Formula & Space group & Functional & Result \\
\hline
Sb3AsSe6 & P21/m, no. 11 & the study of doping limits (r2SCAN+rVV10, against HSE06's band edges) & p-type doping limit above the VBM -0.14 eV \\
Rb2Cu2SnTe4 & Ibam, no. 72 & the study of doping limits (r2SCAN+rVV10, against HSE06's band edges) & p-type doping limit above the VBM 0.05 eV; n-type doping limit (E_CBM − E_F) 0.36 eV; lower of the two doping limits, each measured into the gap from its band edge 0.05 eV \\